Q: What does r2SCAN give for the (10-11) surface of HfTiCr2Ge2 (P-62m)?
A: The surface energy is 1.92 J/m².

Task: estimate the PBEsol result for Co4Pd6Pt4Be (#139).
Answer: formation energy -0.14 eV per atom

Task: estimate the r2SCAN result for Bi5Mn7O18 (#2).
Answer: bulk modulus 134 GPa

Task: estimate the r2SCAN+U result for orthorhombic perovskite CaCrO3.
Answer: volume 10.5 Å³ per atom

Task: estimate the r2SCAN+rVV10 result for Li2MgAs2 (R-3m).
Answer: energy above competing phases 102 meV/atom and states at Fermi level 0.01 per eV per atom

Task: estimate the r2SCAN result for Cr2CoGa (#11).
Answer: density 7.68 g/cm³, energy above competing phases 27 meV/atom, cohesive energy 3.70 eV/atom and states at Fermi level 0.52 per eV per atom

Q: What does r2SCAN+rVV10 give for ZnAl2SnO5 (#147)?
A: The density is 5.08 g/cm³, the energy above competing phases is 100 meV/atom and the cohesive energy is 5.51 eV/atom.

Q: What does r2SCAN+U give for Na4Fe2RuOsO12 (#2)?
A: The density is 5.28 g/cm³, the energy above competing phases is 57 meV/atom and the states at Fermi level is 0.26 per eV per atom.